Simulation summary

Calculations on the (1 0 0) facet of As8Ga9N (No. 1) with r²SCAN+rVV10 yield a surface energy σ of 0.94 J m-2.
Calculations on As4Ba3KV (No. 218) (temperature: 300) with r2SCAN yield a c-axis phonon thermal conductivity κph at T = 300 K (Boltzmann transport equation, r²SCAN meta-GGA) of 0.76 W m⁻¹ K⁻¹.
With DD-r²SCANH with spin-orbit coupling, we obtain for F12MgSb2Ti (No. 143) a DD-r2SCANH minimum direct gap minus fundamental gap of 0.03 eV.
With r2SCAN, we obtain for the (1 1 1) facet of Pb3Sc (No. 221) a work function Φ of 3.87 eV.
Calculations on Ge9Si (I-4) (temperature: 300) with Boltzmann equation in the hybrid HSE06 yield a HSE06-BTE ⟨κl⟩ at 300 K of 43.91 W m⁻¹ K⁻¹, a smallest principal value of the HSE06 BTE lattice thermal conductivity tensor at 300 K of 42.88 W m⁻¹ K⁻¹, a max/min LTC anisotropy at 300 K (DFT-HSE06 + BTE) of 1.04, an average phonon linewidth-to-frequency ratio at 300 K from the Boltzmann transport equation with HSE06 of 0.42 % and an off-diagonal share of the lattice thermal conductivity at 300 K in an HSE06 BTE calculation of 0.31 %.
Calculations on BaO7PbV2 (No. 4) with r²SCAN+rVV10 yield an incompressibility of 52 GPa.
With r²SCAN with independent particles and HSE06's gap, at 589 nm, we obtain for GaN3 (No. 15) a refractive-index anisotropy Δn at 589 nm (when below the direct energy gap) of 1.025 and a refractive index n at 589 nm (below the direct band gap) of 2.52.
Calculations on CsF5O2W (No. 5) with the Bethe-Salpeter equation for an X-ray absorption spectrum (on r²SCAN's bands) yield a BSE absorption cross-section at the first O K-edge peak of 5.98 Mb.